{"compound": "Zr-Pd-Au compound Zr4PdAu", "space_group": "P4/mmm", "system": "neutral Au on the Pd site, 24-atom cell", "method": "HISS", "average DOS within approximately ±0.4 eV of the Fermi level [states/eV per atom]": 0.492}
{"compound": "YHf5N6 (yttrium hafnium nitride)", "space_group": "C2/m", "system": "neutral N vacancy (site 1 of 2), 36-atom cell", "method": "PBEsol", "average DOS within approximately ±0.4 eV of the Fermi level [states/eV per atom]": 0.301}
{"compound": "Ru-Rh-Al compound Ru3RhAl4", "space_group": "P4/mmm", "system": "Sn replacing Al (next to 4 Rh and 4 Ru), 1 in 16", "method": "rVV10", "remark": "doubtful", "average DOS within approximately ±0.4 eV of the Fermi level [states/eV per atom]": 0.588}
{"compound": "Ca2MgPt4Si3", "space_group": "P-4m2", "system": "Ni substituting for Si (4-fold site), 1 in 12", "method": "HSE06", "average DOS within approximately ±0.4 eV of the Fermi level [states/eV per atom]": 0.386}
{"compound": "HfZr4TiN6", "space_group": "P3m1", "system": "O substituting for N (site 1 of 6), 1 in 18", "method": "HSE06", "average DOS within approximately ±0.4 eV of the Fermi level [states/eV per atom]": 0.267}
{"compound": "Zr2N2Te", "space_group": "P6_3/mmc", "method": "HSE06", "average DOS within approximately ±0.4 eV of the Fermi level [states/eV per atom]": 0.061}
{"compound": "MgSc2Pd3", "space_group": "P4/mmm", "system": "neutral Pd vacancy (next to 4 Mg, 6 Pd and 4 Sc), 24-atom cell", "method": "r2SCAN+rVV10", "average DOS within approximately ±0.4 eV of the Fermi level [states/eV per atom]": 0.527}
{"compound": "PtPd3Se8", "space_group": "C2/m", "method": "r2SCAN+D3(BJ)", "average DOS within approximately ±0.4 eV of the Fermi level [states/eV per atom]": 0.348}
{"compound": "Sc-Ru-Ni compound Sc2RuNi", "space_group": "Fm-3m", "method": "LAK", "average DOS within approximately ±0.4 eV of the Fermi level [states/eV per atom]": 0.402}
{"compound": "C15 TaCr2", "system": "Ru replacing Cr, 1 in 16", "method": "optB86b-vdW", "average DOS within approximately ±0.4 eV of the Fermi level [states/eV per atom]": 1.153}
{"compound": "D022 VAl3", "method": "r2SCAN+rVV10", "average DOS within approximately ±0.4 eV of the Fermi level [states/eV per atom]": 0.248}
{"compound": "Ti-Al compound TiAl12", "space_group": "Im-3", "method": "MS1", "average DOS within approximately ±0.4 eV of the Fermi level [states/eV per atom]": 0.519}
{"compound": "PdAsS", "space_group": "P2_13", "method": "LDA", "average DOS within approximately ±0.4 eV of the Fermi level [states/eV per atom]": 0.444}
{"compound": "Ca-Pt compound Ca4Pt3", "space_group": "R-3m", "system": "neutral Pt vacancy (site 2 of 2), 28-atom cell", "method": "r2SCAN+SOC", "average DOS within approximately ±0.4 eV of the Fermi level [states/eV per atom]": 0.402}
{"compound": "Y3AuAl3Si2", "space_group": "P31m", "system": "neutral Al vacancy, 54-atom cell", "method": "HSE06", "average DOS within approximately ±0.4 eV of the Fermi level [states/eV per atom]": 0.350}
{"compound": "Sr-Zn-In-Al compound Sr2Zn3InAl4", "space_group": "P-4m2", "system": "neutral Al vacancy (site 3 of 3), 30-atom cell", "method": "BEEF-vdW", "average DOS within approximately ±0.4 eV of the Fermi level [states/eV per atom]": 0.386}
{"compound": "Ag2RhCl6 (silver rhodium chloride)", "space_group": "R-3", "method": "rVV10", "average DOS within approximately ±0.4 eV of the Fermi level [states/eV per atom]": 0.902}
{"compound": "La5Si2Sb", "space_group": "Fmmm", "system": "neutral Sb on the Si site (site 2 of 2), 32-atom cell", "method": "HSE06", "remark": "doubtful: the cells may differ in a second way, such as a distortion that only some of them made, so their differences needn't come from the stated change", "average DOS within approximately ±0.4 eV of the Fermi level [states/eV per atom]": 0.972}
{"compound": "CaMg8Al4", "space_group": "C2/m", "system": "neutral O interstitial, 26-atom cell", "method": "LDA", "average DOS within approximately ±0.4 eV of the Fermi level [states/eV per atom]": 0.374}
{"compound": "Ta-Nb-W compound TaNbW6", "space_group": "P4/mmm", "system": "neutral W vacancy (site 1 of 3), 32-atom cell", "method": "r2SCAN", "average DOS within approximately ±0.4 eV of the Fermi level [states/eV per atom]": 0.567}
{"compound": "Ag-Cu-Ni-Sn compound AgCuNiSn", "space_group": "P2_1/m", "method": "PBEsol", "average DOS within approximately ±0.4 eV of the Fermi level [states/eV per atom]": 0.387}
{"compound": "Mo-Cu compound MoCu5", "space_group": "R-3c", "system": "neutral Cu vacancy (next to 10 Cu and 2 Mo), 36-atom cell", "method": "r2SCAN+SOC", "average DOS within approximately ±0.4 eV of the Fermi level [states/eV per atom]": 0.745}
{"compound": "Sc-Pt-Ga compound Sc4Pt3Ga", "space_group": "R-3m", "system": "Si replacing Ga, 1 in 4", "method": "HSEsol", "average DOS within approximately ±0.4 eV of the Fermi level [states/eV per atom]": 0.430}
{"compound": "Rh-Li-Sn compound Rh4LiSn7", "space_group": "Imma", "system": "far pair", "method": "MS-PBEl", "average DOS within approximately ±0.4 eV of the Fermi level [states/eV per atom]": 0.411}
{"compound": "CrN (chromium nitride)", "space_group": "I4/mmm", "system": "Ni replacing Cr, 1 in 16", "method": "HSE06", "average DOS within approximately ±0.4 eV of the Fermi level [states/eV per atom]": 0.125, "spin polarization near the Fermi level [%]": -10.79, "total spin moment per cell [Bohr magnetons]": 1.87, "largest single-site spin moment (m_max) [Bohr magnetons]": 2.574}
{"compound": "Fe-Ni compound FeNi7", "space_group": "P4/mmm", "method": "PBEsol", "average DOS within approximately ±0.4 eV of the Fermi level [states/eV per atom]": 1.228, "spin polarization near the Fermi level [%]": -57.26, "largest single-site spin moment (m_max) [Bohr magnetons]": 2.798}
{"compound": "Y8SiSe3S4", "space_group": "R-3m", "system": "neutral S vacancy (site 2 of 2), 32-atom cell", "method": "r2SCAN+D3(BJ)-ATM", "average DOS within approximately ±0.4 eV of the Fermi level [states/eV per atom]": 0.393}
{"compound": "Zr4O (zirconium oxide)", "space_group": "R-3", "system": "C replacing O (site 1 of 2), 1 in 6", "method": "r2SCAN", "average DOS within approximately ±0.4 eV of the Fermi level [states/eV per atom]": 0.633}
{"compound": "HfZr3SeTe7", "space_group": "Pm", "method": "r2SCAN+D3(BJ)", "average DOS within approximately ±0.4 eV of the Fermi level [states/eV per atom]": 0.203}
{"compound": "Nb-Ir compound Nb3Ir", "space_group": "Pm-3n", "method": "WC+SOC", "average DOS within approximately ±0.4 eV of the Fermi level [states/eV per atom]": 0.789}
{"compound": "Ba-Mg-Ag compound Ba2Mg3Ag", "space_group": "R-3m", "method": "PBEsol", "average DOS within approximately ±0.4 eV of the Fermi level [states/eV per atom]": 0.879}
{"compound": "NbRh", "space_group": "P4/mmm", "system": "Re substituting for Nb, 1 in 16", "method": "r2SCAN", "average DOS within approximately ±0.4 eV of the Fermi level [states/eV per atom]": 0.754}